DFT results

In3N2ScZn2 [Amm2]
functional: PBEsol
remark: doubtful: the cell and its end members may not have kept one structure
mixing enthalpy with respect to Cmcm Sc2ZnN and Cmcm In2ZnN: -60.37 meV atom⁻¹

InN2Sc3Zn2 [Amm2]
functional: PBEsol
remark: doubtful: the cell and its end members may not have kept one structure
mixing enthalpy with respect to Cmcm Sc2ZnN and Cmcm In2ZnN: -73.22 meV atom⁻¹